DFT results

According to r2SCAN, carbon segregated at the Ru(0001)∥N-terminated WC-type TaN(0001) coincidence interface (areal solute density 1/1.01 nm⁻², commensurate 16:13 surface cells, θ = 13.9°, ε(TaN) = 2.2%, 2.2%) (remark: not checked against measurements; an idealized interface, with no sites tried inside the TaN; the fracture surfaces are metastable) has a free-surface segregation energy (interstitial, bulk Ru reference, solute on the Ru fracture face, negative = binding) of -1.71 eV.

At the r2SCAN level, B at the Σ13 (31-40)[0001] symmetric tilt grain boundary in hcp Ru (one solute atom per 0.83 nm²) (remark: not checked against measurements; the host has moments that may be an artifact) shows a surface segregation energy from an interstitial site in bulk Ru, solute at its most stable site on either fracture surface (negative if bound) of -1.78 eV.

According to r2SCAN, O at the coincidence interface of Ru(0001) with Ti-terminated TiN(111) (one solute atom per 1.01 nm², matched at 16:13 surface cells, rotated by 13.9°, TiN strained by 0.3% and 0.3%) (remark: not checked against measurements; an idealized interface, with no sites tried inside the TiN; the conductor would break within itself first) has a free surface segregation energy, bulk Ru interstitial site → TiN fracture surface (negative when surface-bound) of -6.81 eV.

According to r2SCAN, H at the Ru(0001)/N-terminated wurtzite AlN(000-1) coincidence interface (areal solute density 1/0.76 nm⁻², commensurate 4:3 surface cells, θ = 30°, ε(AlN) = 0.5%, 0.5%) (remark: not checked against measurements; an idealized interface, with no sites tried inside the AlN) has a free-surface segregation energy (interstitial, bulk Ru reference, solute on the Ru fracture face, negative = binding) of -0.95 eV.

At the r2SCAN level, interfacial O in the Ru(0001)/β-Si3N4(0001) coincidence-lattice supercell (areal solute density 1/1.58 nm⁻², commensurate 25:3 surface cells, θ = 30°, ε(Si3N4) = 2.6%, 2.6%) (remark: not checked against measurements; an idealized interface, with no sites tried inside the Si3N4; includes a transfer of charge that parted faces wouldn't have) shows a free surface segregation energy, bulk Ru interstitial site → Si3N4 fracture surface (negative when surface-bound) of -2.00 eV.

According to r2SCAN, nitrogen segregated at the Ru(0001)∥Si-terminated 3C-SiC(111) coincidence interface (areal solute density 1/0.76 nm⁻², commensurate 4:3 surface cells, θ = 30°, ε(SiC) = 1.4%, 1.4%) (remark: not checked against measurements; an idealized interface, with no sites tried inside the SiC) has a free-surface segregation energy (interstitial, bulk Ru reference, solute on the Ru fracture face, negative = binding) of -3.10 eV.

According to r2SCAN, H at the coincidence interface of Ru(0001) with bcc Ta(110) (one solute atom per 0.76 nm², matched at 6:5 surface cells, rotated by 19.5°, Ta strained by 0.2% and -1.8%) (remark: not checked against measurements; an idealized interface, with no sites tried inside the Ta; the conductor would break within itself first) has a free-surface segregation energy from an interstitial site in bulk Ru (negative if bound) (solute on the Ta fracture surface) of -1.38 eV.

According to r2SCAN, O at the Ru/Ti coincidence interface (Ru(0001) ∥ Ti(0001)) (A = 1.01 nm² per solute, coincidence lattice of 16:13 surface meshes, azimuthal rotation 13.9°, Ti strained by 2.2% and 2.2%) (remark: not checked against measurements; an idealized interface, with no sites tried inside the Ti; a lower structure may exist; the conductor would break within itself first) has a free-surface segregation energy from an interstitial site in bulk Ru (negative if bound) (solute on the Ti fracture surface) of -7.33 eV.